DFT results

We ran HSE06 on r²SCAN geometries on a Zn atom (bonded to 5 O; to 6 O without the defect; 2.29 Å from the defect) at interstitial H (charge -1; as a hydroxyl; nearest metals Zn at 2.3 Å, Ga at 2.4 Å, Zn at 2.6 Å, Ga at 2.7 Å and Zn at 2.7 Å) in amorphous InGaZnO4 (remark: such values missed their lab check; a learned potential made the glass; the structure isn't a minimum in HSE06; it may ionize in a larger cell; metals trap two of the electrons, and in HSE06 such forms are almost never as stable as charge +1; includes a lasting rearrangement of the glass; the sign means little, as η is near 1) and found that its C_Q(⁶⁷Zn) is -23.1 MHz.